Calculated properties

When the reaction Mo((CH3)3CN)2(N(CH3)2)* → Mo((CH3)3CN)(N(CH3)2)* + (CH3)3CN* on Si-terminated hexagonal MoSi2(10-11) is calculated with RPBE//rev-vdW-DF2 (remark: this method puts whole depositions too far uphill), the reaction energy (each species adsorbed separately) is 0.21 eV.
When an O atom (bonded to 2 Ga and 1 Zn; 3.63 Å from the defect) at interstitial H (charge -1; as a hydroxyl; nearest metals In at 2.6 Å, In at 2.6 Å, Ga at 2.6 Å, In at 3.0 Å and In at 3.1 Å) in a-InGaZnO (In:Ga:Zn = 2:1:1) is calculated with LAK on r2SCAN geometries (remark: such values missed their lab check; a learned potential made the glass; it may ionize in a larger cell; metals trap two of the electrons, and in HSE06 such forms are almost never as stable as charge +1; includes a lasting rearrangement of the glass), the quadrupole coupling C_Q of ¹⁷O is 4.03 MHz.
We ran optB88-vdW//r2SCAN+rVV10 on the reaction O-H* + MoCl5 → O-MoCl4* + HCl at a full inhibitor layer of pyrrole (bound by pyrrole + OH* → C4H4N* + H2O; 2.7 per nm²), less one molecule per cell, on a-Al2O3 (7.2 OH/nm²) (1.11 nm² cell) (remark: not checked against measurements; an unconfirmed saddle; one patch of a glass that a learned potential made; the slab has a lower form) and found that its transition-state energy (relative to the separated reactants) is -0.89 eV, its activation barrier (from the adsorbed state) is 0.88 eV and its shift of the transition-state energy by the inhibitor (inhibited less uninhibited surface, each at its best site) is 0.34 eV.
We ran LDA on wurtzite ZnO with Ca on 8.33% of the cation sites ((0001) film at +3% biaxial strain, one quasi-random Zn44Ca4O48 cell) (remark: not checked against measurements) and found that its lattice constant a is 3.328 Å and its lattice constant c is 4.967 Å.
When As substituting for N at the 180° domain wall on (10-10) in wurtzite AlN (the zigzag inversion boundary IDB*, charge 0, one defect per 185 Å² of wall) is calculated with r2SCAN on r2SCAN+rVV10 geometries (remark: not checked against measurements; a deeper place may be missing), the binding energy to the wall (positive if they attract) is 0.049 eV.
When a surface Zr atom (bonded to 6 O; 1.3 Å below the adsorbate-free surface's top heavy atom) beside reacted Cl2 (split into Cl (on Zr) and ClHO (with OH from the slab, on Zr)) on hydroxylated (-111) surface of monoclinic ZrO2 with 4.5 bridging OH groups per nm² (coverage 0.75 per nm²) is calculated with r2SCAN+rVV10 (remark: other products may be lower), the shortest bond length Zr-O is 1.98 Å and the longest bond length Zr-O is 2.20 Å.
We ran r2SCAN+rVV10 on AlCl3 adsorbed on AlN(0001), with NH2 on three in four of the top Al atoms and NH3 on the rest (coverage 1.00 per nm², intact) (remark: the slab has an unscreened polarization field) and found that its net Bader charge on the adsorbate is 0.08 e and its vacuum level shift on adsorption is 2.75 eV.
We ran r2SCAN on an O vacancy with added 2 H near the interface of amorphous HfO2 on amorphous In2O3 (0.0 Å into the amorphous HfO2 from interface 1) (remark: one site in one model; the passivant doesn't stay bonded at the defect; its depth differs with its charge; this method missed its lab check) and found that its O-H bond length (charge state +4) is 0.973 Å, its harmonic O-H stretch wavenumber (charge state +4) is 3634 cm-1, its anharmonic O-H stretch wavenumber (charge state +4) is 3443 cm-1, its harmonic O-D stretch wavenumber (charge state +4) is 2645 cm-1 and its anharmonic O-D stretch wavenumber (charge state +4) is 2544 cm-1.